rev-vdW-DF2//r²SCAN+rVV10 run on clean copper (111) surface, RuO4 adsorbed on a full inhibitor layer of acetylacetone (enol) (bound by Hacac → C5H7O2* + ½ H2; 2.7 per nm²), less one molecule per cell,, simulation cell cross-section 1.48 nm² (remark: not checked against measurements; the inhibitors move aside, over an unknown barrier) finished: adsorption energy for molecular (undissociated) adsorption, negative if favorable = -2.96 eV
rev-vdW-DF2//r²SCAN+rVV10 run on a-SiO2 (4.1 OH/nm²), HfCl4 adsorbed on a full inhibitor layer of acetic acid (bound by AcOH + OH* → C2H3O2* + H2O; 3.4 per nm²), less one molecule per cell,, simulation cell cross-section 1.45 nm² (remark: not checked against measurements; one patch of a glass that a learned potential made; the slab has a lower form) finished: adsorption energy for molecular (undissociated) adsorption, negative if favorable = -1.01 eV
ωB97M-V//r²SCAN+rVV10 run on amorphous Si3N4 with 4.3 NH2 and 4.3 NH per nm², tetrakis(dimethylamido)hafnium adsorbed on a full inhibitor layer of 2,2,6,6-tetramethyl-3,5-heptanedione (enol) (bound by Hthd + NH2* → C11H19O2* + NH3; 1.7 per nm²), less one molecule per cell,, 1.16 nm² cell (remark: not checked against measurements; one patch of a glass that a learned potential made; the reference layer relaxed to a lower form; the slab has a lower form) finished: adsorption energy for molecular (undissociated) adsorption, negative if favorable = -1.18 eV
r²SCAN+rVV10 run on a-HfO2 (6.7 OH/nm²), Mo(CO)6 adsorbed, simulation cell cross-section 1.19 nm² (remark: not checked against measurements; one patch of a glass that a learned potential made) finished: adsorption energy for molecular (undissociated) adsorption, negative if favorable = -0.75 eV
optB88-vdW//r²SCAN+rVV10 run on a-Al2O3 (7.2 OH/nm²), SnCl4 adsorbed, simulation cell cross-section 1.11 nm² (remark: not checked against measurements; one patch of a glass that a learned potential made; the slab has a lower form) finished: adsorption energy for molecular (undissociated) adsorption, negative if favorable = -1.49 eV
optB88-vdW//r²SCAN+rVV10 run on bare TiN(100), TiCl4 adsorbed on a full inhibitor layer of bis(dimethylamino)dimethylsilane (bound by SiMe2(NMe2)2 → SiC4H12N* + C2H6N*; 1.1 per nm²), less one molecule per cell,, 1.78 nm² cell (remark: not checked against measurements; its electronic state is in doubt) finished: adsorption energy for molecular (undissociated) adsorption, negative if favorable = -4.17 eV
optB88-vdW//r²SCAN+rVV10 run on clean ruthenium (0001) surface, bis(cyclopentadienyl)ruthenium adsorbed on a full inhibitor layer of acetic acid (bound by AcOH → C2H3O2* + ½ H2; 7.6 per nm²), simulation cell cross-section 1.57 nm² (remark: not checked against measurements) finished: adsorption energy for molecular (undissociated) adsorption, negative if favorable = -0.47 eV
rev-vdW-DF2//r²SCAN+rVV10 run on clean tungsten (110) surface, bis(acetylacetonato)dicarbonylruthenium adsorbed, simulation cell cross-section 1.48 nm² (remark: this method missed its lab check on desorption; crowded by its periodic images; the adsorbed molecule has a nearly broken bond) finished: adsorption energy for molecular (undissociated) adsorption, negative if favorable = -5.14 eV
RPBE//r²SCAN+rVV10 run on clean molybdenum (110) surface, triisobutylaluminium adsorbed, simulation cell cross-section 1.54 nm² (remark: not checked against measurements) finished: adsorption energy for molecular (undissociated) adsorption, negative if favorable = -0.06 eV
optB88-vdW//r²SCAN+rVV10 run on bare (100)-oriented Si surface reconstructed into a p(2×2) pattern of tilted dimers, SiCl4 adsorbed, simulation cell cross-section 1.18 nm² (remark: not checked against measurements) finished: adsorption energy for molecular (undissociated) adsorption, negative if favorable = -0.55 eV